formula & system & functional & remark & result \\
\hline
(101)-oriented α-cristobalite SiO$_2$ capped with 4.9 Cl atoms per nm² of surface & reaction HfCl4 → HfCl3* + Cl* (opening one of the surface's Si-O bonds), 1.63 nm² periodic slab model & rev-vdW-DF2//r²SCAN+rVV10 & r2SCAN+rVV10 missed its lab check on barriers & E$_{TS}$ − E$_{IS}$, with the adsorbed state as initial state (IS) 2.44 eV; transition-state energy relative to the separated reactants 2.16 eV \\
otherwise clean Si(001)-2×1 & reaction C(CH3)3* → H* + CH2C(CH3)2(g) (β-hydride elimination; the group's β H atom goes to a surface Si atom that is two bonds from its site) at the two atoms of one dimer (Si-C(CH3)3 and Si-H), 2.36 nm² cell & rev-vdW-DF2//r²SCAN+rVV10 & not checked against measurements; a state with two lone dangling bonds may have a lower, spin-polarized form & E$_{act}$ 1.80 eV; E$_b$,rev referenced to the adsorbed products 1.03 eV; effective energy barrier including the desorption step (largest climb from any state to any later state) 1.85 eV \\